{"compound": "Bi2Cs5", "space_group": "Ibam", "system": "(011) surface plane", "method": "r²SCAN", "remark": "perhaps lowered by a distortion", "surface energy [J/m²]": 0.17}
{"compound": "LaMg12", "space_group": "I4/mmm", "method": "r²SCAN", "incompressibility [GPa]": 40}
{"compound": "PbBe2SiAs4", "space_group": "I-4", "system": "(211) surface plane", "method": "r²SCAN", "surface energy [J/m²]": 0.77}
{"compound": "YSr2SbO6", "space_group": "Fm-3m", "method": "r2SCAN, harmonic", "highest q = 0 phonon frequency from the analytic part of the r2SCAN dynamical matrix [cm-1]": 819, "most negative vibrational frequency with the r2SCAN meta-GGA (0 if all frequencies are real) [cm-1]": -170, "min. optical phonon freq. at Γ (DFT-r2SCAN, neg. if imag.) [cm-1]": -170, "ω_max (r2SCAN) [cm-1]": 819, "lowest phonon frequency at cell-doubling wave vectors from r2SCAN (negative values denote imaginary modes) [cm-1]": -159, "octahedral tilt mode frequency (r2SCAN, negative if imaginary) [cm-1]": -170.2}
{"compound": "In2Ag2Te3S", "space_group": "C2", "method": "r2SCAN+rVV10", "volume [Å³/atom]": 30.8}
{"compound": "UNa2Se3", "space_group": "C2/m", "method": "r2SCAN+U", "modulus of rigidity [GPa]": 20, "elastic modulus [GPa]": 51}
{"compound": "GaLuN2", "space_group": "Pna21", "method": "HSE", "calculated smallest valence-to-conduction band separation at the same k-point [eV]": 3.62, "crystal density [g/cm³]": 8.20, "E_hull (compound itself excluded from the hull) [meV atom⁻¹]": 180}
{"compound": "Sc2WO6", "space_group": "P42/mnm", "method": "an independent-particle absorption spectrum (r2SCAN, shifted to HSE06's gap)", "calculated optical absorption edge minus bandgap [eV]": 0.46, "Δn(589 nm)": 0.088, "n(589 nm)": 2.27}
{"compound": "anti-CdI2-type Ag2F", "method": "r²SCAN", "modulus of rigidity [GPa]": 22, "elastic modulus [GPa]": 61}
{"compound": "Sc2YO4", "space_group": "Cmcm", "method": "r²SCAN", "volume [Å³/atom]": 11.8}
{"compound": "ZnSrO2", "space_group": "Pmc21", "method": "HSE", "total magnetic moment per atom [μB per atom]": 0.00}
{"compound": "WTbC2", "space_group": "Pnma", "method": "r2SCAN, from the optical spectrum", "ħω_p (Drude) [eV]": 3.20}